According to r2SCAN+D3(BJ)-ATM, NaKPH (space group P3m1, No. 156) has an εs of 10.7. According to r2SCAN meta-GGA, InY₃O (space group Pm3̄m, No. 221) has a mean atomic volume of 21.7 Å³/atom. According to r2SCAN meta-GGA, BeMgGe₂As₃P (space group P1, No. 1) (remark: doubtful) has a me* of 0.22 mₑ. According to HSE06 hybrid DFT, La3FeIn (space group P4mm) has a ΔHf of 0.02 eV per atom. At the r2SCAN+D3(BJ) level, Ag₈Ge (space group I4/mmm, No. 139) shows a ΔHf of 0.06 eV per atom. According to DFT-LDA, InCuZr (space group P6₃mc, No. 186) has a mean atomic volume of 17.9 Å³/atom. According to r2SCAN meta-GGA, ordered In₀.₄Ga₀.₂Al₀.₄N (space group Cm, No. 8) has an average bond length from Ga to its 4 closest atoms of 1.967 angstrom and an average bond length from In to its 4 closest atoms of 2.147 angstrom. According to DFT (PBEsol), Zr₅SiN₈ (space group R3̄m, No. 166) has a B0 of 213 GPa.